When CsTl2NbTe3Se (Cm, no. 8) is calculated with hybrid DFT (HSE06), the volume per atom is 40 Å3/atom.
We ran hybrid DFT (HSE06) on CaTlSbCl6(11-20) (P312, no. 149) (10.5 Å thick film) and found that its calculated minimum direct band gap is 4.009 eV.
When a neutral Si vacancy (next to 4 Ge) in Si2GeSn (R3m, no. 160) (simulation box of 32 atoms) is calculated with r2SCAN+SOC, the calculated electronic gap between occupied and empty levels is 0.000 eV.
We ran hybrid DFT (HSE06) on RhNiCu2 (R-3m, no. 166) and found that its magnetic moment per atom is 0.4 μ_B/atom.
When UNi2P2(100) (I4/mmm, no. 139) (7.4 Å thick film) is calculated with DFT (LDA), the magnetic moment per atom is 0.4 μ_B/atom.
We ran WC on Ba2PdGe(11-20) (R3m, no. 160) (6.7 Å thick film) and found that its work function Φ is 1.8 eV.
We ran DFT (r2SCAN) on a (110) thin film of V5Cr3 (about 8 Å thick, with titanium in place of the outermost chromium) and found that its calculated Eg is 0.0 eV.
When a substitutional Ge impurity at the In site (site 2 of 2) in In3AlAs2Sb2 (Amm2, no. 38) (1 of 12 replaced) is calculated with MS0, the calculated electronic gap between occupied and empty levels is 0.000 eV.
We ran hybrid DFT (HSE06) on TaNi5(100) (C2/m, no. 12) (3.8 Å thick film) and found that its work function Φ is 4.5 eV.
When a substitutional Se impurity at the As site (site 2 of 4) in Ga8P3As4Sb (Pm, no. 6) (1 of 8 replaced) is calculated with PET-OMat-S+D3(BJ) (machine-learned potential), the substitution energy is -0.1 eV.
When MgHg4SeTe4(100) (Imm2, no. 44) (9.1 Å thick film) is calculated with DFT (r2SCAN), the average nearest-neighbour interatomic distance is 2.713 Å, the slab thickness between the outermost nuclei is 7.785 Å and the min. internuclear distance is 2.555 Å.
When a substitutional Sn impurity at the Nb site in KNaLaNbO5 (P4/nmm, no. 129) (1 of 4 replaced) is calculated with MS1, the net μ_spin per cell is 1 μB and the largest single-site spin moment (m_max) is 0.108 μB.
When CaLa3Rh4Sn8 (Cm, no. 8) is calculated with DFT (r2SCAN), the volume per atom is 23 Å3/atom.
We ran DFT-PBEsol on a neutral Si vacancy (11-fold site) in Zr2Pt3Si4 (P2_1/c, no. 14) (36-atom simulation cell, with respect to the elemental phases) and found that its formation energy is 1.5 eV.
We ran DFT (r2SCAN) on a neutral Zr antisite on the W site in ZrV4W (F-43m, no. 216) (24-atom simulation cell, with respect to the elemental phases) and found that its formation energy is 0.6 eV.
We ran DFT-PBEsol on a neutral Au vacancy in Mg2AuIn (P4/mmm) (32-atom cell, from the pure elements) and found that its formation energy is 1.1 eV.
When a substitutional W impurity at the Mo site (site 2 of 2) in Cu3Mo2O9 (P-1, no. 2) (1 of 4 replaced) is calculated with DFT (r2SCAN) (remark: doubtful: two programs disagree under PBEsol), the net μ_spin per cell is 6 μB.
When a neutral Ti vacancy (site 1 of 2) in Ti2AlN (R3m, no. 160) (28-atom simulation cell, with respect to the elemental phases) is calculated with SevenNet-l3i5 (machine-learned potential), the formation energy is 2.9 eV.
We ran r2SCAN+D3(BJ) on a substitutional N impurity at the S site (site 1 of 3) in In5Ga3Se5S3 (P3m1, no. 156) (1 of 9 replaced) and found that its unit-cell edge length a is 3.838 Å, its cell length c is 32.43 Å, its doped-site bond distance d_avg, averaged over the 3 nearest neighbours is 1.960 Å and its volumetric strain based on volume per atom is -2.328 %.
We ran DFT-PBEsol on Na10CuAgAs4 (P2/m, no. 10) and found that its orientationally averaged effective hole mass (harmonic average) is 0.475 m_e, its modulus of rigidity (Hill average) is 10.61 GPa, its modulus of elasticity (Hill average) is 28.20 GPa, its maximum zone-centre phonon frequency ω_max of the modelled cell is 283.4 cm⁻¹, its median of the optical transition energies is 2.898 eV and its ΔE_mix vs. R-3m Na5AgAs2 and R-3m Na5CuAs2 is 1.216 meV per atom.
We ran DFT (r2SCAN) on a neutral Cl vacancy in Zr2Br5Cl (Amm2, no. 38) (32-atom simulation cell, with respect to the elemental phases) (remark: doubtful: it includes the strain energy of another functional's geometry) and found that its formation energy is 4.4 eV.
When a neutral Zn vacancy in CsKZn2As2 (P-3m1, no. 164) (24-atom simulation cell, with respect to the elemental phases) is calculated with DFT-PBEsol (remark: doubtful), the formation energy is 1.7 eV.
We ran DFT (r2SCAN) on PuCl3 (plutonium trichloride) (P6_3/m, no. 176) and found that its largest single-site spin moment (m_max) is 4.807 μB.
When Sc2PdAg(110) (P4/mmm, no. 123) (9.4 Å thick film) is calculated with DFT (r2SCAN), the γ_surf is 1.2 J/m².
We ran DFT (LDA) on C substituting for B (site 2 of 2) in BS2 (P21/c) (1 in 8) and found that its substitution energy is 3.2 eV.
When neutral Cu in an interstitial position in KScTl2I6 (R3, no. 146) (simulation box of 30 atoms) is calculated with LC-ωPBE (remark: doubtful), the calculated widest band gap in the vicinity of the Fermi level is 4.882 eV.
We ran DFT-PBEsol on K2Li3Br5 (C2/m, no. 12) and found that its bulk elastic modulus is 17 GPa.
We ran DFT (r2SCAN) on Al3Ga5P2Sb6 (Pm, no. 6) and found that its average bond length from Ga to its 4 closest atoms is 2.586 Å and its average bond length from Al to its 4 closest atoms is 2.609 Å.
We ran r2SCAN+SOC on a neutral Y antisite on the Rh site in Y5Rh2Pt (Fmmm, no. 69) (simulation box of 32 atoms) and found that its D(E) averaged from about 0.4 eV below to about 0.4 eV above EF is 0.907 states/eV per atom.
We ran MACE-MPA-0 (machine-learned potential) on Y3Ag2Al7 (R-3m, no. 166) and found that its modulus of rigidity (Hill average) is 47.45 GPa, its modulus of elasticity (Hill average) is 119.5 GPa, its elastic stiffness coefficient c11 is 146.8 GPa, its elastic stiffness coefficient c12 is 47.91 GPa, its elastic stiffness coefficient c13 is 50.22 GPa and its elastic stiffness coefficient c33 is 154.5 GPa.
When Pb substituting for Pd in L12 FePd3 (Pm-3m) (1 in 24) is calculated with DFT (r2SCAN), the D(E) averaged from about 0.4 eV below to about 0.4 eV above EF is 0.744 states/eV per atom, the spin polarization near EF is -54.80 % and the largest single-site spin moment (m_max) is 3.638 μB.
When Ga5As4Sb (I-4m2, no. 119) is calculated with DFT-PBEsol (remark: doubtful: the gap is so narrow that the bands may be crossed or inverted), the calculated Eg is 0.1 eV.